DFT results

clean NiSi(010) (Pnma setting, b the shortest axis), surface Si atom (bonded to 4 Ni and Si, and to O of the adsorbate; level with the adsorbate-free surface's top heavy atom) beside intact adsorbed iPrOH, coverage 0.89 per nm² / RPBE ΔSCF on r2SCAN+rVV10 geometries (remark: its lab check passed, but had no case like this; the thin slab distorts; the surface is metastable, as it has a lower form) / core-level Si 2p3/2 binding energy (from the Fermi level, calibrated to one measured line) 100.08 eV / core-level Si 2p3/2 binding-energy shift (relative to the substrate's own line) 0.41 eV